{"compound": "hcp Pt", "space_group": "P6₃/mmc", "method": "EAM (force field)", "incompressibility [GPa]": 274, "experimental value": "Pt (Fm-3m): bulk modulus = 275.3 GPa"}
{"compound": "NiPdScCd", "space_group": "F-43m", "method": "r²SCAN", "incompressibility [GPa]": 125}
{"compound": "CdK₂Ge", "space_group": "Cmcm", "method": "r²SCAN", "incompressibility [GPa]": 18}
{"compound": "LuTaS4", "space_group": "P2/m", "method": "r2SCAN+D3(BJ)", "incompressibility [GPa]": 38}
{"compound": "ZnCd₃MgS₃Se₂", "space_group": "P1", "system": "P1-ordered, unlike-pair fraction 47%", "method": "SevenNet-0 (machine-learned potential)", "incompressibility [GPa]": 50}
{"compound": "Zn2TaN3", "space_group": "C2/m", "method": "SevenNet-0 (machine-learned potential)", "incompressibility [GPa]": 191}
{"compound": "B₆P₃AsSb₂", "space_group": "P3m1", "method": "MACE-MPA-0 (machine-learned potential)", "incompressibility [GPa]": 146}
{"compound": "SnPtBa", "space_group": "P2₁3", "method": "PET-OMat-S (machine-learned potential)", "incompressibility [GPa]": 53}
{"compound": "SbBi₃", "space_group": "Im-3m", "method": "MACE-MPA-0 (machine-learned potential)", "incompressibility [GPa]": 43}
{"compound": "AlCu₃Pt", "space_group": "Imm2", "method": "GGA-PBEsol", "incompressibility [GPa]": 175}
{"compound": "CrNb₇", "space_group": "I4/mmm", "method": "GFN1-xTB (tight binding)", "incompressibility [GPa]": 122}
{"compound": "Zr₃As₄", "space_group": "I-43d", "method": "SevenNet-l3i5 (machine-learned potential)", "incompressibility [GPa]": 138}